{"compound": "Pb2SnZrO6", "space_group": "P4/mmm", "system": "on the lattice of Pb2SnTiO6", "method": "r2SCAN meta-GGA", "mean distance to the nearest neighbour [Å]": 2.159, "mean distance from the Zr site to its 6 nearest neighbours [Å]": 2.016}
{"compound": "In3PAs2", "space_group": "Imm2", "system": "+1.6% biaxial strain in the (001) plane, other dimensions held", "method": "r2SCAN meta-GGA", "mean distance to the nearest neighbour [Å]": 2.616, "shortest distance from P to its first shell of neighbours [Å]": 2.588, "longest distance from P to its first shell of neighbours [Å]": 2.607}